First-principles data

Cs adatom on free-standing 1L 1H-MoS₂ with one top-face S atom exchanged for O, activated state for permeation through the membrane
functional: r²SCAN+rVV10
minimum Cs–S distance: 2.77 Å
E_def(sheet): 9.41 eV

β-Si₃N₄, S_N center, charge -2, spin 1/2, on the N site with 3 Si at a mean 1.74 Å, about C1 symmetry, nucleus: Si with 3 N at 1.79 to 1.80 Å and 1 S at 2.21 Å, with the most spin
functional: r²SCAN on HSE06 geometries
remark: this charge is never the stable one
spin-up minus spin-down electron count in the atom's Voronoi cell: 0.349 electrons

pristine molybdenum (110) substrate, C atom (bonded to 3 H and N, and to Mo of the surface) of intact adsorbed Ta(NMe2)5, areal coverage of 0.89 per square nanometer
functional: RPBE ΔSCF on r²SCAN+rVV10 geometries
remark: its lab check passed, but had no case like this; partly dissociated, with a bond stretched by over 18%; at best metastable, as a reacted form is lower
C 1s core-level binding energy (CLBE, Fermi-level reference, aligned to one measured peak): 285.38 eV

decomposition of surface-bound CH₃CH(CH₃)NC(CH₃)NC(CH₃)₂O to surface-bound CH₃CH(CH₃)NC(CH₃)NC(CH₃)CH₃ and oxygen adatom on Cu(111)
functional: rev-vdW-DF2
remark: not checked against measurements
energy change of the surface reaction, each species adsorbed on its own: 0.92 eV

hcp Ti, Ti-vacancy-assisted migration of Ti-site Ga, path: the lowest for long-range travel within one plane
functional: DFT-r2SCAN
remark: a rival form or path lies close; the same calculation in PBEsol missed its lab check
migration volume ΔVm = ∂Em/∂P: 1.4 Å³
strain derivative of the migration barrier for biaxial strain in the (001) plane (tensile positive): -91 meV/%
smallest signed change in migration barrier per unit tensile strain over all orientations, uniaxial stress along [100]: -69 meV/%
highest change in migration barrier per unit tensile strain over all orientations, uniaxial stress along [100]: 52 meV/%

amorphous 1:1:4 indium-gallium-zinc oxide, O atom (bonded to 4 Zn; 2.73 Å from the defect) at an O vacancy holding one H (charge +1; as H on metal; the missing O was bonded to 4 Zn; nearest metals Zn at 1.9 Å, Zn at 2.1 Å, Zn at 2.4 Å, Zn at 2.8 Å and Zn at 2.9 Å)
functional: DFT-r2SCAN
remark: such values missed their lab check; a learned potential made the glass
nuclear quadrupole coupling constant C_Q of ¹⁷O: -3.36 MHz
EFG asymmetry parameter η: 0.89

H-passivated Si(100)-2×1 surface made up of H–Si–Si–H dimers, band of the antisymmetric B-Cl stretch of Cl bonded to B (one mode per cell) at the reacting site after the step Si-H* + BCl3 → Si-BCl2* + HCl, 1.2 nm² surface cell
functional: DFT-PBEsol
remark: the product may have lower forms
harmonic frequency: 888 cm^-1

parallel bilayer of MoSe2 with its upper layer shifted 1/6 of the cell's long diagonal from AbA AbA stacking, at +2% biaxial strain, sites lettered from the bottom, anions in capitals, AbA BcB is at 1/3
functional: r²SCAN+rVV10
remark: not checked against measurements
total energy relative to the AbA BcB configuration: 49.46 meV per unit cell
interlayer distance between facing atomic planes: 3.601 Å
change in electrostatic potential from the bottom vacuum to the top vacuum: -8.9 mV

Zn at the [12̄10](202̄1) STGB in hcp Ru (tilt axis [12̄10], boundary plane (202̄1)), Γ = 1/0.72 atoms/nm²
functional: DFT-r2SCAN
remark: this method missed its lab check
energy change on moving the solute from a substitutional site in bulk Ru to the most stable segregation site: -0.75 eV

clean GaAs(110) surface, surface Ga atom (bonded to 3 As, and to Br of the adsorbate; 0.2 Å below the adsorbate-free surface's top heavy atom) beside reacted HBr (split into Br (on Ga) and H (on As)), areal coverage of 0.74 per square nanometer
functional: r²SCAN ΔSCF on r²SCAN+rVV10 geometries
remark: its lab check passed, but had no case like this; its calibration, in a metal, may not carry over; other products may be lower
binding energy Eb of the gallium 2p3/2 level with respect to the vacuum level of the surface without adsorbates (calibrated to one measured line): 1121.57 eV

Ga-Zn-O in the amorphous phase (Ga:Zn at. ratio 5:1), nearest metal to an H on metal at an O vacancy holding one H (charge -1; with two electrons trapped on metals)
functional: DFT-r2SCAN
remark: such values missed their lab check; a learned potential made the glass; most sites are probably less stable than at charge +1
⁷¹Ga nuclear quadrupole coupling constant C_Q (mean absolute value, 4 sites with Ga in that position): 20.3 MHz
magnitude of the weakest ⁷¹Ga NMR quadrupolar coupling C_Q among 4 such Ga sites: 13.6 MHz
max abs(C_Q) of ⁷¹Ga for 4 sites with Ga as that atom: 23.6 MHz
site-to-site variation (1σ) in the magnitude of the ⁷¹Ga nuclear quadrupole coupling constant C_Q among 4 gallium sites: 4.7 MHz

RuCp2 adsorbed on hydroxylated monoclinic HfO2(-111), with 2.3 terminal OH, 2.3 bridging OH and 2.3 H2O per nm², molecularly adsorbed at 0.76 per nm²
functional: r²SCAN+rVV10
remark: not checked against measurements
adsorption energy, negative when adsorption is favourable: -0.81 eV

cuprite Cu₂O, Hᵢ–V_Cu complex, lowest-energy structure taken separately for each charge
functional: DFT-r2SCAN
remark: not checked against measurements
defect relaxation volume for q = 0: -15.9 Å³
strain derivative of the formation energy in charge state 0 under tensile biaxial strain in the (001) plane: 32 meV/%
dE_f/dε for uniaxial stress ∥ [110] (ε > 0 in tension, q = 0, min. over orientations): -2 meV/%
strain derivative of the defect formation energy for uniaxial stress along [110] (tensile strain positive), charge state 0, maximum over defect orientations: 15 meV/%

bare amorphous Al2O3, ligand transfer O* + BF3 → O-BF2* + F*, which hands F to a top Al atom (originally bonded to 3 O), 1.11 nm² cell
functional: ωB97M-V//r²SCAN+rVV10
remark: not checked against measurements; one patch of a glass that a learned potential made
adsorption energy E_ads prior to reaction, with negative values for exothermic adsorption: -1.70 eV
reaction energy from the separated reactants to the product: -2.34 eV

dissociation of an isolated IF₇ molecule into IF₆ and F⁻ upon capture of a free electron
functional: B2GP-PLYP-D3(BJ)//ωB97X-D3(BJ)
remark: not checked against measurements
thermodynamic threshold energy at 0 K: -1.96 eV

gaseous SiMe2(NH2), name: amidodimethylsilicon
functional: ωB97X-D3(BJ)
distance from central Si to ligand C: 1.881 Å
Si–N separation: 1.737 Å
angle subtended at Si by two C atoms: 111 degrees
C-Si-N bond angle: 107 degrees

acetic acid adsorbed on diamond(100)-(2×1), with one H on each dimer atom, coverage 0.99 per nm², intact
functional: rev-vdW-DF2//r²SCAN+rVV10
remark: not checked against measurements
adsorption energy, negative when adsorption is favourable: -0.25 eV

In-Ga-O in the amorphous phase (In:Ga at. ratio 1:1), Ga atom (bonded to 6 O at 1.88 to 2.16 Å), pristine structure from quench run 1
functional: DFT-r2SCAN
remark: such values missed their lab check; a learned potential made the glass
⁷¹Ga quadrupole coupling constant (C_Q): -21.3 MHz
EFG asymmetry parameter η: 0.51

amorphous SiO₂ with one OH group to six Si, containing one interstitial La atom, charge 0 e, most stable site in each amorphous cell, cell-averaged
functional: DFT-r2SCAN
remark: not checked against measurements; the glass is a bond-switching model
dissolution energy relative to bulk La: -1.73 eV
dissolution energy with respect to a free La atom: -5.66 eV

monoclinic InGaZnO₄ (P2/m), N_O center, ordered cation arrangement, at the O site with 3 In and 1 Zn nearest neighbours, mean distance 2.12 Å, net magnetization 1 μB in charge state +4 and 2 μB in charge state +3, metastable structure in charge state +3
functional: DFT-HSE06
remark: it has rearranged away from the named sites; one charge is never the lowest (negative U); an unsure charge correction; such values missed their lab check
lattice relaxation energy in charge state +4, starting from the relaxed structure of charge state +3: 1.05 eV
Huang–Rhys factor S for relaxation in charge state +4 from the geometry of charge state +3: 46
accepting-mode phonon energy ħΩ for charge state +4, along the +4/+3 configuration coordinate: 19 meV
accepting-mode phonon energy ħΩ for charge state +3, along the +4/+3 configuration coordinate: 17 meV
emission FWHM at 0 K for hole capture in charge state +3: 0.43 eV

MgO (Fm-3m), recoiling O atom, bonded to 6 Mg, 184-atom cell at 0 K, kicked along [-0.38 0.53 1], 33° from pointing at a bonded neighbour, on a line that passes 1.1 Å from the Mg atom 1.8 Å ahead
functional: r²SCAN molecular dynamics
maximum displacement of the primary knock-on atom after a recoil of 11.9 eV: 1.36 Å
maximum displacement of the primary knock-on atom after a recoil of 17.2 eV: 1.76 Å
maximum displacement of the primary knock-on atom after a recoil of 20.6 eV: 1.99 Å
maximum displacement of the primary knock-on atom after a recoil of 24.8 eV: 2.26 Å
maximum displacement of the primary knock-on atom after a recoil of 29.7 eV: 2.92 Å
maximum displacement of the primary knock-on atom after a recoil of 32.6 eV: 3.31 Å

BaTiO₃ (perovskite, 8 f.u. cell, 6 Sn in place of Ti), single SQS, zero stress, space group P4mm, pseudocubic axes a ≤ b ≤ c
functional: PBEsol on r²SCAN+rVV10 geometries
remark: this method missed its lab check
optical dielectric constant ε_opt (E ∥ a): 5.04
ε∞ (E ∥ b): 5.04
optical-frequency dielectric constant for E ∥ c: 4.89

amorphous 2:1:3 indium-gallium-zinc oxide, H atom (of a hydroxyl; nearest O at 0.980 and 2.34 Å; its O has Zn at 2.00 Å (which has 4 O), In at 2.14 Å (5 O), In at 2.15 Å (5 O); H at 1.58 Å) at an O vacancy holding two H (charge +2; as one H on metal and a hydroxyl; the missing O was bonded to 1 In and 3 Zn; nearest metals Zn at 1.7 Å, Zn at 2.2 Å, Zn at 2.2 Å, In at 2.5 Å and Zn at 3.0 Å)
functional: LAK on r²SCAN geometries
remark: such values missed their lab check, which had only other elements; a learned potential made the glass
²H NMR quadrupolar coupling parameter C_Q: 0.247 MHz
EFG asymmetry parameter η: 0.05

cubic CuZr₂S₄ (Fd3̄m), at the r2SCAN equilibrium geometry
functional: LAK
ballistic-limit conductance per cross-sectional area, current crossing the (001) plane: 0.318 ×10¹⁵ S/m²
ballistic-limit conductance per cross-sectional area, current crossing the (110) plane: 0.341 ×10¹⁵ S/m²
ballistic-limit conductance per cross-sectional area, current crossing the (111) plane: 0.351 ×10¹⁵ S/m²